Simulation summary

Calculations on CaMg2PBi (No. 156) (+1.2% equibiaxial strain in (11-20)) with MACE-MPA-0+D3(BJ) (machine-learned potential) yield a strain energy of 1.745 meV/atom and an average in-plane stress (tensile positive) of 0.919 GPa. With DFT (LDA), we obtain for GaAlP2 (No. 160) (-2.4% equibiaxial strain in (0001)) a strain energy of 15.05 meV/atom and an average in-plane stress (tensile positive) of -5.227 GPa. Calculations on Zr3NbC4 (No. 166) (-0.5% equibiaxial strain in (0001)) with PET-OMAD-S (machine-learned potential) yield a strain energy of 0.836 meV/atom and an average in-plane stress (tensile positive) of -2.217 GPa. With PW91, we obtain for α-Tl (+1% equibiaxial strain in (0001)) (remark: doubtful) a strain energy of 0.462 meV/atom. With PET-MAD-S 1.6 (machine-learned potential), we obtain for ZrCo6Ge6 (No. 191) ((0001) biaxial strain, ε∥ = +3%, ε⊥ = 0) a strain energy of 24.61 meV/atom and an average in-plane stress (tensile positive) of 9.517 GPa. With MEAM (force field), we obtain for L10 CuNi (P4/mmm) (+3% uniaxial strain along [100], other dimensions held) a strain energy of 8.119 meV/atom and an axial stress under uniaxial loading (tensile positive) of 7.229 GPa. Calculations on Ge5Si3 (No. 156) (+1% equibiaxial strain in (0001)) with DFT-PBE yield a strain energy of 2.453 meV/atom and an average in-plane stress (tensile positive) of 1.722 GPa. Calculations on HP3-SiS2 (-1.5% equibiaxial strain in (001)) with DFT-r2SCAN yield a strain energy of 0.902 meV/atom and an average in-plane stress (tensile positive) of -0.385 GPa. With PET-MAD-S 1.6+D3(BJ) (machine-learned potential), we obtain for YInN2 (No. 8) ((010) biaxial strain, ε∥ = +3.6%, ε⊥ = 0) a strain energy of 40.34 meV/atom and an average in-plane stress (tensile positive) of 12.23 GPa. With PET-MAD-S 1.6 (machine-learned potential), we obtain for PbSi5C6 (No. 156) (+0.8% equibiaxial strain in (10-10)) a strain energy of 2.171 meV/atom and an average in-plane stress (tensile positive) of 3.547 GPa. With DFT-r2SCAN, we obtain for In7AlN8 (No. 6) (-0.5% equibiaxial strain in (001)) a strain energy of 0.770 meV/atom and an average in-plane stress (tensile positive) of -1.426 GPa. Calculations on InGa5N6 (No. 8) (+3% equibiaxial strain in (001)) with PET-OMAD-S (machine-learned potential) yield a strain energy of 19.19 meV/atom and an average in-plane stress (tensile positive) of 8.256 GPa.